Calculated properties

diamond cubic Si, substitutional chlorine dopant, charge +2, spin 1/2, about C2v symmetry, nucleus: Si with 4 Si at 2.35 to 2.37 Å, 3.54 Å from the atom with the most spin, mean of 2 alike by DFT-HSE06 (remark: the isotropic part lacks core polarization) → ²⁹Si Fermi contact term -15.3 MHz, anisotropic ²⁹Si hyperfine constant b (A∥ = a + 2b) -0.97 MHz